[MS1] CoO8Cl2, Br_Cl center in a sheet, sublattice concentration 1/6: ionization potential = 8.15 eV
[DFT-PBEsol] (110)-oriented ZnBa2 surface (I4/mmm), film thickness 5.7 Å: DOS within ~0.2 eV of EF = 1.244 states/eV per atom
[DFT-r2SCAN] Zn4Sr2Ba (Immm): calculated bandgap energy = 0.00 eV
[DFT-PBEsol] Y2TiInN (P4/mmm), V substituting for Ti, 25% V: DOS within ~0.4 eV of EF = 0.649 states/eV per atom, spin polarization near EF = 4.23 %, net μ_spin per cell = 4.874 Bohr magnetons, largest single-site spin moment (m_max) = 1.319 Bohr magnetons
[LC-ωPBE] orthorhombic CuGeO3 (Pmma), H substituting for O (3-fold site), 1 in 18 (remark: not the ground state): calculated energy gap between occupied and unoccupied states = 5.524 eV, net μ_spin per cell = 5 Bohr magnetons, largest single-site spin moment (m_max) = 0.773 Bohr magnetons
[DFT-PBEsol] AlGaIn2NP3 (Cm): alloy formation enthalpy from the R3m parent compounds Ga3AlNP3 and In3AlNP3 = -44.53 meV/atom
[DFT-PBEsol] Al4GaPt (Fddd), neutral Al_Ga center, 24 atoms per supercell: DOS within ~0.4 eV of EF = 0.255 states/eV per atom
[HISS] SrRh2Sn2 (I4/mmm), (100) surface, 8.8 Å film: DOS within ~0.2 eV of EF = 0.359 states/eV per atom
[HSEsol] PdY2Ge2 (P4/mbm), neutral Pd_Y center, 30 atoms per supercell: DOS within ~0.4 eV of EF = 0.432 states/eV per atom
[HSEsol+SOC] (110)-oriented Ge2STe surface (P2_1/m), film thickness 13.1 Å: CBM depth below vacuum = 4.04 eV
[rSCAN] AlIr4Ta3 (P4/mmm): calculated bandgap energy = 0.00 eV
[DFT-HSE06] (100)-oriented V2GeO6 surface (C2/m), film thickness 13.8 Å (remark: doubtful): calculated bandgap energy = 0.21 eV